{"formula": "Hf3S3Se2Te", "sg": "Cm, no. 8", "case": "two-dimensional structure, 2 layers", "xc": "HSE06+D3", "remark": "doubtful", "conduction band minimum below the vacuum level [eV]": 4.79}